When OSY in C2/m, no. 12 (Cm order with 54% unlike pairs) is calculated with DFT-PBEsol, the relative energy taking the Cm atomic ordering with 82% unlike-species pairs as zero is 263.9 meV per atom.
We ran r2SCAN+rVV10 on Ag2Cu2Ir2Ni in P1, no. 1 (Cm order with 46% unlike pairs) (remark: doubtful: it includes the strain energy of another functional's geometry) and found that its relative energy taking the Cm atomic ordering with 82% unlike-species pairs as zero is -95.55 meV per atom.